Calculated properties

When TaHfVN3 in P-6, #174 is calculated with PBEsol, the elastic stiffness constant C33 is 636.0 GPa, the elastic stiffness constant C44 is 140.8 GPa, the intraband plasma frequency ω_p (isotropic average) is 3.157 eV, the ħω_p,ab is 2.918 eV, the Drude plasma energy ħω_p along the c axis is 3.589 eV and the directionally averaged resistivity–mean free path product is 19.59 10⁻¹⁶ Ω m².
When CaPbCl4 in P4/mmm, #123 is calculated with SevenNet-0 (machine-learned potential) (remark: without LO-TO splitting), the highest optical phonon frequency at Γ is 202 cm⁻¹.
When Mg3ZnS2Se2 in C2 is calculated with SG4 (remark: doubtful: it includes the strain energy of another functional's geometry), the formation energy is -1.08 eV/atom.
We ran HSE06 on Nb5C2N3 in P-6m2 and found that its density of electronic states g(E) within roughly 0.2 eV on either side of the Fermi level is 0.320 states/eV per atom.
We ran PBEsol on Rb2CsKAg4Se4 in C2/m, #12 (remark: without LO-TO splitting) and found that its highest optical phonon frequency at Γ is 178 cm⁻¹.
When Rh in Im-3m, #229 is calculated with MEAM (force field), the energy relative to the face-centred cubic (fcc) structure is 272.8 meV/atom.
We ran r²SCAN on In4GaP3Sb2 in R3m, #160 (at 2 GPa) and found that its lattice constant a is 4.243 Å, its c-axis lattice parameter is 52.59 Å, its ρ is 5.258 g/cm3, its ⟨d_NN⟩ is 2.562 Å, its min. Sb–1NN distance is 2.620 Å and its maximum first-shell bond length around antimony is 2.786 Å.
When Ti5VNiPd in Pmm2, #25 is calculated with r2SCAN+SOC, the V/N is 15.0 Å^3/atom.
We ran AM05 on SrMgZn in P4/nmm, #129 and found that its density of electronic states g(E) within roughly 0.2 eV on either side of the Fermi level is 0.676 states/eV per atom.
We ran SCAN on Cd2Sn4Se5Te in P3m1, #156 and found that its density of electronic states g(E) within roughly 0.4 eV on either side of the Fermi level is 0.084 states/eV per atom.
When ScRuRhGa in F-43m, #216 is calculated with PET-OMat-S (machine-learned potential), the aggregate compressional wave velocity V_P is 5.384 km/s, the transverse elastic wave velocity in the polycrystal is 2.804 km/s and the Debye temperature from elastic constants is 377.4 K.
When IrRh7 in Fm-3m, #225 is calculated with PET-OMat-S (machine-learned potential), the V/N is 14.1 Å^3/atom.